First-principles data

Within PBE+U, La4AgNiO8 (Cmmm, No. 65) is found to have a V/N of 15 Å3/atom.
HfGeO4 (R-3m) was studied in HSE06@PBE, where its calculated electronic band gap equals 6.2 eV.
Sn2BiNbO6 (P4/mmm, No. 123) was studied in optB86b-vdW (remark: doubtful: it includes the strain energy of another functional's geometry), where its enthalpy of formation equals -1.5 eV atom⁻¹.
Within PBE, TiPt2NiSi4 (Pm) is found to have an enthalpy of formation of -0.5 eV atom⁻¹.
PbTiO3 (Amm2) (-2% biaxial strain in the (100) plane) was studied in PBE, where its maximum distance from Pb to its first-shell neighbors equals 2.629 Å and its relative change in the (100) interplanar spacing equals 1.536 %.
Within PBEsol, Al2PSb (P-4m2, No. 115) (remark: without LO-TO splitting) is found to have a top zone-centre optical mode of 384 cm⁻¹.
Within TPSS, SnPbSSe (Pm) (-0.75% uniaxial strain along [010]) is found to have a calculated direct band gap of 0.932 eV.
Within optB88-vdW, RhAl3 (Pm-3m, No. 221) (remark: without LO-TO splitting) is found to have a top zone-centre optical mode of 351 cm⁻¹.